Calculated properties

Q: What does HSE06 give for AsPPdRb2 (#11) (remark: doubtful: it includes the strain energy of another functional's geometry)?
A: The energy of mixing ΔE_mix (reference states: Rb2PdP2 and Rb2PdAs2, both in space group Cmcm) is 7.602 meV atom⁻¹.

Q: What does optB88-vdW give for ordered Ga0.25In0.75As (#10) (6 GPa)?
A: The density of states N(E) averaged over approximately E_F ± 0.2 eV is 0.369 states/eV per atom.

Q: What does evGW0@r2SCAN give for zinc tungsten oxide (#13) (-2.4% uniaxial deformation along [001])?
A: The theoretical band-gap energy is 4.89 eV.

Task: estimate the r2SCAN result for Ag2Au (Immm).
Answer: electron-phonon coupling strength λ 0.166 and electronic mean free path at T = 300 K 37.94 nm

Q: What does r2SCAN give for Ta3Ag (Pm-3n)?
A: The crystallographic density D_x is 15.25 g/cm^3, the average nearest-neighbor distance is 2.684 angstrom, the unit-cell parameter a is 5.214 angstrom and the mean distance d_avg of the 12 nearest atoms from the Ag site is 2.915 angstrom.

Q: What does r2SCAN give for AgBiBr6Na2 (#146)?
A: The atomic volume is 30.7 A^3/atom.

Q: What does r2SCAN give for Ba3O4Pt (#139)?
A: The unit-cell parameter a is 6.400 angstrom, the unit-cell edge length c is 7.114 angstrom, the crystallographic density D_x is 7.650 g/cm^3 and the average nearest-neighbor distance is 2.309 angstrom.

Q: What does r2SCAN give for fcc Ir (Fm-3m) (-0.8% uniaxial strain along [110])?
A: The crystallographic density D_x is 22.57 g/cm^3, the average nearest-neighbor distance is 2.696 angstrom, the minimum first-shell distance around Ir is 2.696 angstrom, the maximum distance from Ir to its first-shell neighbors is 2.720 angstrom and the average strain perpendicular to the loading direction is 0.184 %.
When unstrained Ir (Fm-3m) is measured, the density is 22.56 g/cm³ (at STP).

Q: What does r2SCAN+D4 give for ordered K1.5Na0.5S (#115)?
A: The theoretical band-gap energy is 2.65 eV.

Q: What does r2SCAN give for NiSiP (F-43m)?
A: The crystallographic density D_x is 4.791 g/cm^3, the average nearest-neighbor distance is 2.367 angstrom, the unit-cell parameter a is 5.465 angstrom and the mean distance d_avg of the 4 nearest atoms from the Si site is 2.367 angstrom.

Q: What does r2SCAN give for AgGa2SrZn (#119)?
A: The ρλ product along [001] is 11.59 10⁻¹⁶ Ω m².

Task: estimate the PBEsol+D3(BJ) result for H5IrSr2 (#107) (+3.6% uniaxial deformation along [001]) (remark: without LO-TO splitting).
Answer: maximum zone-center phonon frequency (no LO-TO splitting) 1959 cm^-1